First-principles data

## Os2Al3 (space group I4/mmm, #139), unsupported Ø 1.18 nm nanowire with [110] axial orientation, made, 35 atoms/cell, cell formula Al21Os14, 300 K, I ∥ wire axis
r2SCAN results
remark: not checked against measurements; partly reconstructed from the ideal cut; magnetic here, unlike the bulk, perhaps spuriously; its moments gain little, and may vanish with more k-points
ballistic conductance: 4.06 G₀
specific ballistic conductance G_b/A: 0.289 ×10¹⁵ S/m²
ratio of ballistic conductance per cross-sectional area to that of the bulk: 0.518
ratio of electrical conductivity to that of the bulk for a common constant relaxation time: 0.268
majority-spin fraction of the ballistic conductance: 58 %

## W2N (space group I41/amd, #141), unsupported Ø 0.59 nm nanowire with [001] axial orientation, made, 18 atoms/cell, cell formula W12N6, 300 K, I ∥ wire axis
RPBE on rescaled r²SCAN geometries results
remark: not checked against measurements; functionals differ widely on its moments
G_ball (ΔE_F = -0.2 eV): 2.80 G₀
G_ball (ΔE_F = -0.1 eV): 1.74 G₀
G_ball (ΔE_F = +0.1 eV): 1.54 G₀
G_ball (ΔE_F = +0.2 eV): 1.06 G₀

## TaC (space group Fm-3m), free-standing 1.04 nm diameter [110] nanowire, 24 atoms per repeat, as Ta12C12, 300 K, current along the wire
r2SCAN results
remark: not checked against measurements; another spin state competes
G_ball (ΔE_F = -0.2 eV): 8.29 G₀
G_ball (ΔE_F = -0.1 eV): 5.48 G₀
G_ball (ΔE_F = +0.1 eV): 4.89 G₀
G_ball (ΔE_F = +0.2 eV): 5.05 G₀

## TiAl (space group P4/mmm, #123), unsupported Ø 1.71 nm nanowire with [110] axial orientation, made, indices of the four-atom cell, 40 atoms per repeat (Al20Ti20), 300 K, axial current
r2SCAN results
remark: not checked against measurements; magnetic here, unlike the bulk, perhaps spuriously
G_ball (ΔE_F = -0.2 eV): 14.0 G₀
G_ball (ΔE_F = -0.1 eV): 13.3 G₀
G_ball (ΔE_F = +0.1 eV): 10.8 G₀
G_ball (ΔE_F = +0.2 eV): 11.5 G₀

## Mo3Si (space group Pm-3n, #223), unsupported Ø 0.96 nm nanowire with [100] axial orientation, made, 24 atoms/cell, cell formula Mo18Si6, 300 K, I ∥ wire axis
PBEsol on rescaled r²SCAN geometries results
remark: not checked against measurements
ballistic conductance: 7.23 G₀
specific ballistic conductance G_b/A: 0.790 ×10¹⁵ S/m²
ratio of ballistic conductance per cross-sectional area to that of the bulk: 0.975
ratio of electrical conductivity to that of the bulk for a common constant relaxation time: 0.513
majority-spin fraction of the ballistic conductance: 49 %

## Nb (space group Im-3m, #229), unsupported Ø 1.54 nm nanowire with [110] axial orientation, made, 48-atom repeat unit, axial transport at 300 K
RPBE on rescaled r²SCAN geometries results
remark: not checked against measurements; functionals differ widely on its moments; its moments gain little, and may vanish with more k-points
G_ball (ΔE_F = -0.2 eV): 14.2 G₀
G_ball (ΔE_F = -0.1 eV): 13.7 G₀
G_ball (ΔE_F = +0.1 eV): 14.4 G₀
G_ball (ΔE_F = +0.2 eV): 11.3 G₀

## Al3Zr (space group I4/mmm, #139), unsupported Ø 0.79 nm nanowire with [110] axial orientation, made, Strukturbericht D0₂₃, 16 atoms per translational repeat, stoichiometry Al12Zr4, at 300 K, longitudinal current
RPBE on rescaled r²SCAN geometries results
remark: not checked against measurements; very sensitive to the Fermi level; run without spin, though it may be magnetic
G_ball (ΔE_F = -0.2 eV): 4.17 G₀
G_ball (ΔE_F = -0.1 eV): 3.24 G₀
G_ball (ΔE_F = +0.1 eV): 4.17 G₀
G_ball (ΔE_F = +0.2 eV): 4.27 G₀

## PdSi (space group Pnma), free-standing 0.73 nm diameter [100] nanowire, 16 atoms per repeat, as Pd8Si8, 300 K, current along the wire
RPBE on rescaled r²SCAN geometries results
remark: not checked against measurements; partly reconstructed from the ideal cut
ballistic conductance: 3.67 G₀
specific ballistic conductance G_b/A: 0.655 ×10¹⁵ S/m²
ratio of ballistic conductance per cross-sectional area to that of the bulk: 1.13
ratio of electrical conductivity to that of the bulk for a common constant relaxation time: 0.525

## OsAl (space group Pm-3m), free-standing 1.17 nm diameter [100] nanowire, 24 atoms per repeat, as Al12Os12, 300 K, current along the wire
r2SCAN results
remark: not checked against measurements; magnetic here, unlike the bulk, perhaps spuriously; functionals differ widely on its moments
ballistic conductance: 12.0 G₀
specific ballistic conductance G_b/A: 0.864 ×10¹⁵ S/m²
ratio of ballistic conductance per cross-sectional area to that of the bulk: 0.687
ratio of electrical conductivity to that of the bulk for a common constant relaxation time: 0.452
majority-spin fraction of the ballistic conductance: 48 %

## OsSi (space group Pm-3m, #221), unsupported Ø 1.18 nm nanowire with [110] axial orientation, made, 36 atoms/cell, cell formula Os18Si18, 300 K, I ∥ wire axis
PBEsol on rescaled r²SCAN geometries results
remark: not checked against measurements; functionals differ widely on its moments; its moments gain little, and may vanish with more k-points
ballistic conductance: 9.88 G₀
specific ballistic conductance G_b/A: 0.697 ×10¹⁵ S/m²
ratio of ballistic conductance per cross-sectional area to that of the bulk: 1.48
ratio of electrical conductivity to that of the bulk for a common constant relaxation time: 0.427

## Nb3Al (space group Pm-3n), free-standing 0.86 nm diameter [110] nanowire, 24 atoms per repeat, as Al6Nb18, 300 K, current along the wire
PBEsol + non-self-consistent spin-orbit coupling on rescaled r²SCAN geometries results
remark: not checked against measurements; functionals differ widely on its moments; run without spin, though it may be magnetic
G_ball (ΔE_F = -0.2 eV): 1.44 G₀
G_ball (ΔE_F = -0.1 eV): 1.29 G₀
G_ball (ΔE_F = +0.1 eV): 1.18 G₀
G_ball (ΔE_F = +0.2 eV): 0.801 G₀

## ScAl (space group Pm-3m, #221), unsupported Ø 0.45 nm nanowire with [110] axial orientation, made, 4 atoms/cell, cell formula Al2Sc2, 300 K, I ∥ wire axis
PBEsol on rescaled r²SCAN geometries results
remark: not checked against measurements; functionals differ widely on its moments; gapped, so only thermal carriers conduct and the value is very unsure
ballistic conductance: 0.0451 G₀
specific ballistic conductance G_b/A: 0.0221 ×10¹⁵ S/m²
ratio of ballistic conductance per cross-sectional area to that of the bulk: 0.0578
ratio of electrical conductivity to that of the bulk for a common constant relaxation time: 0.0140

## Co (space group Fm-3m, #225), unsupported Ø 0.99 nm nanowire with [110] axial orientation, made, 18-atom repeat unit, axial transport at 300 K
RPBE on rescaled PBEsol geometries results
remark: not checked against measurements; a lower magnetic state may have been missed
ballistic conductance: 13.8 G₀
specific ballistic conductance G_b/A: 1.33 ×10¹⁵ S/m²
ratio of ballistic conductance per cross-sectional area to that of the bulk: 0.834
ratio of electrical conductivity to that of the bulk for a common constant relaxation time: 0.903
majority-spin fraction of the ballistic conductance: 44 %

## TiN (space group Fm-3m, #225), unsupported Ø 0.63 nm nanowire with [111] axial orientation, made, 24 atoms/cell, cell formula Ti12N12, 300 K, I ∥ wire axis
r2SCAN results
remark: not checked against measurements; magnetic here, unlike the bulk, perhaps spuriously; another spin state competes
ballistic conductance: 1.51 G₀
specific ballistic conductance G_b/A: 0.376 ×10¹⁵ S/m²
ratio of ballistic conductance per cross-sectional area to that of the bulk: 0.286
ratio of electrical conductivity to that of the bulk for a common constant relaxation time: 0.113
majority-spin fraction of the ballistic conductance: 34 %

## RhSi (space group Pnma), free-standing 0.84 nm diameter [001] nanowire, 26 atoms per repeat, as Rh13Si13, 300 K, current along the wire
PBEsol + non-self-consistent spin-orbit coupling on rescaled r²SCAN geometries results
remark: not checked against measurements; partly reconstructed from the ideal cut
ballistic conductance: 3.65 G₀
specific ballistic conductance G_b/A: 0.512 ×10¹⁵ S/m²
ratio of ballistic conductance per cross-sectional area to that of the bulk: 2.17
ratio of electrical conductivity to that of the bulk for a common constant relaxation time: 1.61

## Pt2Al3 (space group P-3m1), free-standing 1.03 nm diameter [10-10] nanowire, 38 atoms per repeat, as Al22Pt16, 300 K, current along the wire
r2SCAN results
remark: not checked against measurements
G_ball (ΔE_F = -0.2 eV): 4.44 G₀
G_ball (ΔE_F = -0.1 eV): 4.60 G₀
G_ball (ΔE_F = +0.1 eV): 4.82 G₀
G_ball (ΔE_F = +0.2 eV): 4.52 G₀